Calculated properties

InS(100) on a HfSe₃(101) substrate was studied in r2SCAN+rVV10, where its work per unit area to separate the interface into two free surfaces equals 0.271 J/m², its d_min (film–substrate) equals 2.65 angstrom and its interface dipole equals 1.07 eV.